DFT results

HSE06-D3(BJ)//r2SCAN+rVV10 predicts that the reaction O-H* + Y(MeCp)3 → O-Y(MeCp)2* + MeCpH (first ligand exchange) on hydroxylated α-Al2O3(0001), with 15.3 bridging OH per nm² (1.37 nm² cell) has a calculated E_LUMO − E_HOMO of the thin slab before the step (surface states counted) of 5.60 eV, an E_HOMO − E_vac of the slab before the reaction step of -6.36 eV, a pre-reaction slab LUMO (vs. vacuum) of -0.76 eV, a calculated thin-slab band gap including surface states at the transition state of 4.20 eV, a calculated E_LUMO − E_HOMO of the thin slab after the step (surface states counted, any volatile product removed) of 3.70 eV and a vacuum-aligned highest occupied eigenvalue of the slab in the final state without any gas-phase product of -5.24 eV. ωB97X-D3(BJ) predicts that the gas-phase reaction (MeCp)Rh(1,3-chd) + CH3CH2OH → Rh(CH3CH2O)(1,3-chd) + MeCpH (MeCpH: 1-methylcyclopentadiene, chd: 1,3-cyclohexadiene) has an activation entropy at 298 K and 1 bar relative to the separated reactants on the singlet surface of -173.0 J/(mol K) and a ΔZPVE from the separated reactants to the singlet TS of -10.9 kJ/mol. HSE06 predicts that Cu_Mg in MgZn3Se4 in P-43m, no. 215 (an ordered alloy) (remark: this method missed its lab check on levels) has a zero-phonon line energy E_ZPL for capture of an electron by the defect with charge 0 of 1.76 eV, a Franck-Condon shift dFC for capture of an electron by a center of charge 0 of 0.25 eV, a mean phonon energy ħω for electron capture at q = 0 of 21 meV, a lower-bound estimate of the Huang–Rhys parameter S for electron trapping in charge state 0 of 11.8, a classical electron capture barrier ΔEb (initial charge 0) of 2.25 eV and an emission peak energy for radiative electron capture in charge state 0 of 1.51 eV. rev-vdW-DF2 gives MoO2Cl2 adsorbed on Mo(321) precovered with 5.4 Al per nm² (1.11 nm² cell) (remark: it may split as it lands) a q_Bader(ads) of -3.24 e, an adsorption-induced work function shift Δφ of 0.03 eV and a maximum harmonic vibrational wavenumber of the adsorbate of 541 cm^-1.